When monoclinic ordered In0.5Al0.5P0.5Sb0.5 (Cm, monoclinic) is calculated with revTPSS, the computed energy band gap is 0.73 eV.